According to r2SCANh, Zr3TiO8 (P1) has a calculated minimum direct energy gap of 4.65 eV, a calculated band gap including spin-orbit coupling of 4.65 eV, a calculated density of 5.47 g/cm³ and a ΔE vs. competing phases of 23 meV atom⁻¹.